DFT results

r2SCAN predicts that LaNiAl4 [Cmcm] has a r2SCAN resistivity of a square wire of width 8 nm at 300 K of 27.8 micro-ohm cm.
r2SCAN gives CuSiP2 [I-42d] a r2SCAN resistivity of a square wire of width 8 nm at 300 K of 55.7 micro-ohm cm.
r2SCAN gives NaAlSn [P4/nmm] a r2SCAN resistivity of a square wire of width 8 nm at 300 K of 71.8 micro-ohm cm.
r2SCAN predicts that Au3Cd [I4/mmm] has a r2SCAN resistivity of a square wire of width 8 nm at 300 K of 15.4 micro-ohm cm.
r2SCAN gives SrCaN [R3m] a r2SCAN resistivity of a square wire of width 8 nm at 300 K of 27.0 micro-ohm cm.
r2SCAN predicts that Pd3Hg [I4/mmm] has a r2SCAN resistivity of a square wire of width 8 nm at 300 K of 24.5 micro-ohm cm.
r2SCAN gives La2IrI [R-3m] a r2SCAN resistivity of a square wire of width 8 nm at 300 K of 78.0 micro-ohm cm.
r2SCAN predicts that SrAu5 [P6/mmm] has a r2SCAN resistivity of a square wire of width 8 nm at 300 K of 16.4 micro-ohm cm.
r2SCAN gives Li3Ni2Si2 [R-3m] a r2SCAN resistivity of a square wire of width 8 nm at 300 K of 17.1 micro-ohm cm.
r2SCAN predicts that Sc2N [R-3m] has a r2SCAN resistivity of a square wire of width 8 nm at 300 K of 34.2 micro-ohm cm.
r2SCAN gives Sn4As3 [R-3m] a r2SCAN resistivity of a square wire of width 8 nm at 300 K of 37.2 micro-ohm cm.
r2SCAN gives ordered Rb0.5K0.5Cu2Si [P-6m2] a r2SCAN resistivity of a square wire of width 8 nm at 300 K of 21.4 micro-ohm cm.
r2SCAN predicts that HoScB4 [P6/mmm] has a r2SCAN resistivity of a square wire of width 8 nm at 300 K of 24.3 micro-ohm cm.
r2SCAN gives Ru5B7 [P-6m2] a r2SCAN resistivity of a square wire of width 8 nm at 300 K of 11.5 micro-ohm cm.
r2SCAN gives Ta3Sb [Pm-3n] a r2SCAN resistivity of a square wire of width 8 nm at 300 K of 91.7 micro-ohm cm.
r2SCAN gives ThPd2 [I4/mmm] a r2SCAN resistivity of a square wire of width 8 nm at 300 K of 19.4 micro-ohm cm.
r2SCAN predicts that ScMoRu2 [Fm-3m] has a r2SCAN resistivity of a square wire of width 8 nm at 300 K of 75.3 micro-ohm cm.
r2SCAN predicts that ScRu2Sn [Fm-3m] has a r2SCAN resistivity of a square wire of width 8 nm at 300 K of 48.5 micro-ohm cm.
r2SCAN predicts that ScRhPd2H2 [I4/mmm] has a r2SCAN resistivity of a square wire of width 8 nm at 300 K of 42.6 micro-ohm cm.
r2SCAN predicts that ThPa3Co4Sn4 [I-42m] has a r2SCAN resistivity of a square wire of width 8 nm at 300 K of 212.9 micro-ohm cm.
r2SCAN gives CsCl-type CoAl a r2SCAN resistivity of a square wire of width 8 nm at 300 K of 36.1 micro-ohm cm.
r2SCAN gives NbTc2Ge [Fm-3m] a r2SCAN resistivity of a square wire of width 8 nm at 300 K of 23.5 micro-ohm cm.
r2SCAN gives Sc2TiB4H2 [R-3m] a r2SCAN resistivity of a square wire of width 8 nm at 300 K of 31.2 micro-ohm cm.
r2SCAN predicts that B2 ScIr [Pm-3m] has a r2SCAN resistivity of a square wire of width 8 nm at 300 K of 26.9 micro-ohm cm.